Calculated properties

Formula & Space group & Case & Method & Remark & Result \\
\hline
CaWO4 & I41/a & Cl on O's site & r2SCAN with HSE06 band edges & further charges may be stable & transition level above valence band (+1/0) 3.88 eV; transition level below conduction band (+1/0) 1.81 eV \\
cubic Li$_{2}$Mg$_{2}$P$_{3}$O$_{9}$N & #198 & phosphorus-site vacancy & r2SCAN with HSE06 band edges & - & transition level above valence band (-2/-3) 4.10 eV \\
columbite-type MgNb$_{2}$O$_{6}$ & - & tungsten incorporated on the niobium sublattice & r2SCAN with HSE06 band edges & further charges may be stable & transition level above valence band (+1/0) 4.14 eV; transition level below conduction band (+1/0) 1.05 eV; transition level above valence band (0/-1) 4.78 eV; transition level below conduction band (0/-1) 0.41 eV; transition level above valence band (-1/-3) 4.81 eV; transition level below conduction band (-1/-3) 0.39 eV \\
Ga3Al2P3S3 & Pmm2 & Ga vacancy, site 1a at 0 0 0 & HSE06 & - & transition level above valence band (-2/-3) 1.45 eV; transition level below conduction band (-2/-3) 1.22 eV \\
AgTaO3 & R-3c & V on Ta's site & DD-RSH-CAM & - & transition level above valence band (0/-1) 1.36 eV; transition level below conduction band (0/-1) 2.88 eV; transition level below conduction band (-2/-3) 0.10 eV \\
monoclinic Li$_{3}$Zn$_{2}$SbO$_{6}$ & #12 & tungsten incorporated on the antimony sublattice & r2SCAN with HSE06 band edges & - & transition level above valence band (+1/0) 3.64 eV; transition level below conduction band (+1/0) 0.91 eV; transition level below conduction band (0/-1) 0.24 eV \\
orthorhombic LaV$_{2}$O$_{6}$(IO$_{3}$) & #57 & molybdenum incorporated on the vanadium sublattice, site 4d at 0.18 0.77 0.25 & r2SCAN with HSE06 band edges & further charges may be stable & transition level above valence band (+1/0) 3.15 eV; transition level below conduction band (+1/0) 0.80 eV \\
monoclinic YSc$_{5}$N$_{6}$ & #12 & carbon incorporated on the nitrogen sublattice, site 4i at 0.26 0 0.74 & HSE06 & - & transition level above valence band (0/-1) 0.39 eV; transition level below conduction band (0/-1) 0.56 eV \\